First-principles data

When HfNb2TiO8 (space group Pm) is calculated with DFT-HSE06, the DOS near E_F (about ±0.4 eV) is 0.155 states/eV per atom.

When Zn2CuBa (space group R3m) is calculated with DFT-r2SCAN, the volume is 24 Å^3/atom.

We ran DFT-r2SCAN on the (001) facet of WP4 (space group C2/c) (8.1 Å thick film) and found that its nearest-neighbor distance averaged over all atoms is 2.234 angstrom, its vertical distance between the film's topmost and bottommost nuclei is 6.523 angstrom and its shortest nearest-neighbor distance is 2.186 angstrom.

We ran DFT-r2SCAN on the (010) facet of RhFeS4 (space group P21/c) (11.0 Å thick film) (remark: doubtful: the cells may be in different spin or electronic states, so their differences needn't come from the stated change) and found that its DOS near E_F (about ±0.2 eV) is 0.183 states/eV per atom.